When NiAg6Al (P4/mmm) is calculated with hybrid DFT (HSE06), the N(E) within ~0.2 eV of E_F is 0.320 states/eV per atom.

When Pd3InSn2 (#187) (P = 2 GPa) is calculated with DFT (LDA), the N(E) within ~0.2 eV of E_F is 0.483 states/eV per atom.

When MgAuP (#194) is calculated with optB88-vdW, the N(E) within ~0.2 eV of E_F is 0.199 states/eV per atom.

We ran DFT-PBEsol on YIr2In (#194) (uniaxial strain ε = +1.5% along [1-100]) (remark: doubtful: the average over energy may be far from the value at the Fermi level itself, and can even change the other way) and found that its N(E) within ~0.2 eV of E_F is 1.119 states/eV per atom.

We ran DFT (r2SCAN) on Ni2B (P63/mmc) and found that its N(E) within ~0.2 eV of E_F is 0.613 states/eV per atom, its Hill shear modulus is 53.10 GPa, its Hill-averaged Young's modulus is 147.1 GPa, its elastic tensor component C11 is 239.6 GPa, its elastic tensor component C12 is 174.5 GPa and its elastic tensor component C13 is 195.1 GPa.

When NbS3 (#63) is calculated with DFT (LDA), the N(E) within ~0.2 eV of E_F is 0.263 states/eV per atom.

When CoCN2 (P63/mmc) is calculated with r2SCAN+rVV10, the N(E) within ~0.2 eV of E_F is 0.334 states/eV per atom.

When ScGa (Pnma) (on the lattice of ScSi) is calculated with vdW-DF-cx, the N(E) within ~0.2 eV of E_F is 0.766 states/eV per atom.

We ran DFT-PBEsol on Y2Pd3ZnSi4 (#115) (+2% biaxial strain in (001), no Poisson relaxation) and found that its N(E) within ~0.2 eV of E_F is 0.305 states/eV per atom, its E_strain is 11.00 meV per atom and its average in-plane stress (tensile positive) is 5.030 GPa.

We ran hybrid DFT (HSE06) on Zr3Mo2C2N3 (#160) (P = 5 GPa) and found that its N(E) within ~0.2 eV of E_F is 0.331 states/eV per atom.

We ran WC on NiAs-type NbS (P63/mmc) (-3% uniaxial strain along [1-100]) and found that its N(E) within ~0.2 eV of E_F is 0.652 states/eV per atom and its Fermi velocity averaged over the Fermi surface is 5.246 10⁵ m/s.

We ran DFT-PBEsol on CuMnS2 (P63/mmc) and found that its N(E) within ~0.2 eV of E_F is 0.374 states/eV per atom, its spin polarization near the Fermi level is -47.04 % and its largest local magnetic moment (spin contribution) is 2.011 μ_B.

We ran vdW-DF3-opt2 on Ti2VMo2 (#166) (P = 6 GPa) and found that its N(E) within ~0.2 eV of E_F is 1.252 states/eV per atom.

We ran DFT-PBEsol on Au2InBi2 (#11) (under biaxial strain of -0.8% in the (100) plane) (remark: doubtful) and found that its N(E) within ~0.2 eV of E_F is 0.358 states/eV per atom.

When TaW3Cu2 (#65) is calculated with r2SCAN+SOC, the N(E) within ~0.2 eV of E_F is 0.665 states/eV per atom.

When ErRu2GeC (#63) is calculated with DFT (r2SCAN), the N(E) within ~0.2 eV of E_F is 1.348 states/eV per atom, the spin polarization near the Fermi level is -63.66 % and the largest local magnetic moment (spin contribution) is 2.741 μ_B.

When MnP-type PdGe (#62) (P = 2.5 GPa) is calculated with DFT-PBEsol, the N(E) within ~0.2 eV of E_F is 0.236 states/eV per atom.

We ran DFT-PBEsol on Mg5In (#38) and found that its N(E) within ~0.2 eV of E_F is 0.422 states/eV per atom, its Hill shear modulus is 16.69 GPa, its Hill-averaged Young's modulus is 43.96 GPa, its Voigt-Reuss-Hill Poisson ratio ν_VRH is 0.317, its longitudinal wave velocity of the polycrystalline aggregate is 4.626 km s⁻¹ and its aggregate shear-wave velocity V_S is 2.396 km s⁻¹.

When Bi (#62) is calculated with DFT (LDA), the N(E) within ~0.2 eV of E_F is 0.450 states/eV per atom and the Fermi velocity averaged over the Fermi surface is 6.018 10⁵ m/s.

We ran DFT (LDA) on Y3Ga2SiGe (Cm) and found that its N(E) within ~0.2 eV of E_F is 0.554 states/eV per atom.

When Ru2CoSn (#216) is calculated with WC, the N(E) within ~0.2 eV of E_F is 1.293 states/eV per atom, the Fermi velocity averaged over the Fermi surface is 2.098 10⁵ m/s, the spin polarization near the Fermi level is -0.02 % and the largest local magnetic moment (spin contribution) is 1.417 μ_B.

We ran hybrid DFT (HSE06) on Sr2Zn3Al5 (#115) (+3% biaxial strain in (110), no Poisson relaxation) (remark: doubtful) and found that its N(E) within ~0.2 eV of E_F is 0.318 states/eV per atom.

When Hf5ZrGa2O2 (#38) is calculated with hybrid DFT (HSE06), the N(E) within ~0.2 eV of E_F is 0.387 states/eV per atom.

When Y2PbSi (#38) is calculated with WC, the N(E) within ~0.2 eV of E_F is 0.525 states/eV per atom and the Fermi velocity averaged over the Fermi surface is 4.482 10⁵ m/s.